Simulation summary

Formula  Space group  System  Method  Remark  Result
Ag₂MgSiS₄  I4̄, tetragonal  v_Mg  r²SCAN with HSE06 band edges  further charges may be stable  transition level (2+/0) above E_v 0.18 eV
CoNi₃Pd₄  C2/m, monoclinic  -  r²SCAN+SOC  -  local orbital moment on Co with [0.14 0 1] as the spin quantisation axis 0.084 μ_B
antiperovskite Sm₃AlC  -  electrons  hybrid DFT (HSE06)  -  Seebeck coefficient S at T = 300 K and doping concentration 1e+18 cm⁻³ 3 μV K⁻¹; Seebeck coefficient S at T = 300 K and doping concentration 1e+19 cm⁻³ 0 μV K⁻¹; Seebeck coefficient S at T = 300 K and doping concentration 1e+20 cm⁻³ -30 μV K⁻¹; Seebeck coefficient S at T = 300 K and doping concentration 1e+21 cm⁻³ -41 μV K⁻¹
collinsite (Ca₂Mg(PO₄)₂·2H₂O)  -  vanadium dopant on a Mg site, in the growth limit that most favours this defect  r²SCAN with HSE06 band edges  -  formation energy at the VBM for charge state +3 -4.76 eV; formation energy at the VBM for charge state +2 -4.12 eV; formation energy at the VBM for charge state +1 -2.34 eV; formation energy at the VBM for charge state 0 1.24 eV; formation energy at the VBM for charge state -1 8.95 eV
La6BiAs4  Cmcm  -  r²SCAN+rVV10  -  volume per atom 31.7 A^3/atom
Hf₂Pt₃Au  P4mm, tetragonal  -  DFT (r2SCAN)  -  electric field gradient V_zz at Au -18.6 ×10²¹ V/m²; gold electric field gradient (EFG) asymmetry parameter 0.00; size of the Au NMR quadrupolar coupling C_Q 246 MHz; highest ν_NQR(Au) 123 MHz
ordered ZnGe₀.₅Si₀.₅N₂  I4̄, tetragonal  Ge_Si, reservoirs: phases into which the host would decompose  r²SCAN with HSE06 band edges  -  formation energy at the VBM for charge state 0 0.07 eV
o-hafnium(IV) oxide  Pca2₁, orthorhombic  Sc_Hf, in the growth limit that most favours this defect  r²SCAN with HSE06 band edges  -  defect formation energy at mid-gap -0.51 eV